K₂CaTa₂O₇ (I4/mmm) by r²SCAN => average volume per atom 14.1 Å³ per atom
Ni₂ZnSi₂ (C2/m) by r²SCAN => ΔH_f -0.25 eV/atom
MnRu (Pm3̄m) by MGGAC => net spin moment 1.59 μB/atom
ordered Ta₀.₂Nb₀.₈Ru (P2/m) by r²SCAN => ΔH_f -0.33 eV/atom
CsIO3 (R3m), -2.4% biaxial strain in the (0001) plane by PBEsol => min. optical phonon freq. at Γ (imag. as negative) 82.76 cm⁻¹
Ni₄AgPdSn₈ (C2/m), (001)-plane biaxial strain: -3% by HISS => calculated band gap 0.00 eV
U₂Ru₂Ga (P4/mbm) by rMS-RPBEl (remark: doubtful: it includes the strain energy of another functional's geometry) => ΔH_f -0.19 eV/atom
PdPtSn₂S₆ (Cm) by rev-vdW-DF2 => average volume per atom 23.4 Å³ per atom